Simulation summary

O$_{6}$TeW [R$\bar{3}$, No. 148] was studied in DFT-LDA (remark: doubtful: it includes the strain energy of another functional's geometry), where its ΔH$_{mix}$ relative to TeO$_{3}$ (R$\bar{3}$c) and WO$_{3}$ (R$\bar{3}$c) equals 1.492 meV atom⁻¹.